First-principles data

| formula | space group | system | theory | remark | result |
|---|---|---|---|---|---|
| cubic VPt2Al | Fm-3m, cubic | - | HSE06 | - | average volume per atom 15 A^3/atom |
| antifluorite Na2Se | Fm-3m, cubic | - | PBEsol | - | polycrystalline longitudinal sound velocity 4.117 km/s; vt (polycrystal) 2.370 km/s; θD from elastic constants 265.1 K |
| KSbTe2 | R-3m | - | rSCAN | - | average volume per atom 36 A^3/atom |
| trigonal Ba3Au2Zn2As4 | P-3m1, trigonal | uniaxial strain ∥ [1-100]: +3% | SevenNet-l3i5 (machine-learned potential) | - | strain energy 4.550 meV per atom; tension-positive uniaxial stress 1.768 GPa |
| Ag2CdTiSe2Te2 | Fmm2 | - | PET-OMAD-S (machine-learned potential) | - | lowest zone-centre optic mode frequency (negative when imaginary) 29.82 1/cm |
| trigonal Hf6C | P-31m, trigonal | - | BEEF-vdW | - | formation energy -0.3 eV per atom |
| rhombohedral In5Al2As7 | R3m, rhombohedral | - | PBEsol | - | lowest zone-centre optic mode frequency (negative when imaginary) 26.00 1/cm; lattice thermal conductivity at 300 K, averaged over x, y and z 14.39 W/(m K); in-plane (⊥ c) lattice thermal conductivity at 300 K 15.93 W/(m K); κph ∥ c at 300 K 11.30 W/(m K); isotropic average of the lattice thermal conductivity tensor at 300 K in the absence of isotopic disorder 14.40 W/(m K) |
| B2 MnPd | - | +3.6% shear deformation between [110] and [001] | MACE-MPA-0 (machine-learned potential) | not the ground state | lowest zone-centre optic mode frequency (negative when imaginary) 167.9 1/cm |
| Mg2Zn3Al | R-3m | - | r²SCAN | - | out-of-plane (c-axis) ρλ product 10.23 10⁻¹⁶ Ω m² |
| ZnTiF6 | Fm-3m | +1.5% biaxial strain in the (001) plane | PET-MAD-S 1.6 (machine-learned potential) | - | average volume per atom 15 A^3/atom |
| trigonal VZr2Se6 | P-31m, trigonal | - | HSE06+D3(BJ) | doubtful: the run may have ended in a false, metastable or unconverged electronic or spin state | net magnetization 0.1 μB per atom |
| tetragonal HfTaTi2N4 | I4/mmm, tetragonal | - | PBEsol | - | electrical resistivity at 300 K 24 micro-ohm cm |